Computed values

Formula & Symmetry & Functional & Volume [Å³/atom] \\
\hline
Al5 La2 O24 Sr6 Ta3 & R-3m, no. 166 & hybrid DFT (HSE06) & 11.6 \\